A Zn atom (bonded to 4 O at 1.87 to 1.99 Å) in amorphous In-Ga-Zn-O (In:Ga:Zn = 1:3:6) (pristine structure from quench run 8) was studied in LAK on r²SCAN geometries (remark: such values missed their lab check; a learned potential made the glass; the sign means little, as η is near 1), where its ⁶⁷Zn quadrupolar coupling constant C_Q equals 21.3 MHz.
A Zn atom (with a share of the trapped electrons; neighbours O at 1.96 and 2.06 Å; H at 2.23 Å; nearest metal Ga at 2.41 Å; 1.56 Å from the defect) at an O vacancy holding one H (charge -1; as H on metal; the missing O was bonded to 2 Ga and 1 Zn; nearest metals Zn at 1.6 Å, Ga at 1.7 Å, Ga at 1.9 Å, Ga at 3.2 Å and Ga at 3.2 Å) in amorphous In-Ga-Zn-O (In:Ga:Zn = 1:4:1) was studied in LAK on r²SCAN geometries (remark: such values missed their lab check; a learned potential made the glass; metals trap two of the electrons, and in HSE06 such forms are almost never as stable as charge +1), where its ⁶⁷Zn quadrupolar coupling constant C_Q equals 37.0 MHz and its EFG asymmetry parameter η equals 0.59.
A Zn atom (bonded to 4 O at 1.89 to 2.16 Å) in amorphous In-Ga-Zn-O (In:Ga:Zn = 2:1:3) (pristine structure from quench run 6) was studied in r²SCAN with semicore states (remark: such values missed their lab check; a learned potential made the glass), where its ⁶⁷Zn quadrupolar coupling constant C_Q equals 28.3 MHz.
Within r²SCAN, a Zn atom (bonded to 4 O; 3.63 Å from the defect) at interstitial H (charge -1; as H on metal; nearest metals In at 1.8 Å, In at 1.9 Å, In at 3.0 Å, In at 3.5 Å and Zn at 3.6 Å) in amorphous In-Zn-O with In:Zn = 5:1 (remark: such values missed their lab check; a learned potential made the glass; usually not the lowest form at this charge; the sign means little, as η is near 1) is found to have a ⁶⁷Zn quadrupolar coupling constant C_Q of -14.6 MHz and an EFG asymmetry parameter η of 0.99.
Within r²SCAN, a Zn atom (neighbours O at 1.90, 1.94 and 2.07 Å; H at 1.74 Å; nearest metal Ga at 3.18 Å; 1.74 Å from the defect) at an O vacancy holding one H (charge +1; as H on metal; the missing O was bonded to 1 In, 1 Ga and 1 Zn; nearest metals Zn at 1.8 Å, In at 2.0 Å, Ga at 2.5 Å, Ga at 3.3 Å and In at 3.7 Å) in amorphous InGaZnO4 generated with a cooling rate of 3 K/ps (remark: such values missed their lab check; a learned potential made the glass; the sign means little, as η is near 1) is found to have a ⁶⁷Zn quadrupolar coupling constant C_Q of -20.2 MHz and an EFG asymmetry parameter η of 0.87.
Within LAK on r²SCAN geometries, a Zn atom (bonded to 5 O; 3.70 Å from the defect) at an O vacancy with one H 2.6 Å away (charge +1; as H on metal; the missing O was bonded to 1 In and 3 Zn; the metals nearest to the vacant site are Zn at 2.4 Å, Zn at 2.6 Å, Zn at 2.7 Å, In at 2.9 Å and Zn at 3.1 Å) in amorphous In-Zn-O with In:Zn = 1:5 (remark: such values missed their lab check; a learned potential made the glass; includes a lasting rearrangement of the glass) is found to have a ⁶⁷Zn quadrupolar coupling constant C_Q of -21.7 MHz.
Within r²SCAN, a Zn atom (bonded to 4 O; 3.83 Å from the defect) at interstitial H (charge -1; as H on metal; nearest metals Ga at 1.7 Å, In at 2.1 Å, Zn at 3.5 Å, Ga at 3.6 Å and Ga at 3.8 Å) in amorphous In-Ga-Zn-O (In:Ga:Zn = 1:2:1) (remark: such values missed their lab check; a learned potential made the glass; usually not the lowest form at this charge; includes a lasting rearrangement of the glass) is found to have a ⁶⁷Zn quadrupolar coupling constant C_Q of 26.5 MHz and an EFG asymmetry parameter η of 0.87.
Within HSE06 on r²SCAN geometries, a Zn atom (bonded to 4 O; 2.98 Å from the defect) at interstitial H (charge -1; as a hydroxyl; nearest metals Ga at 2.4 Å, Ga at 2.6 Å, Ga at 2.9 Å, Zn at 3.0 Å and Ga at 3.1 Å) in amorphous Ga-Zn-O with Ga:Zn = 2:1 (remark: such values missed their lab check; a learned potential made the glass; metals trap two of the electrons) is found to have a ⁶⁷Zn quadrupolar coupling constant C_Q of 20.7 MHz.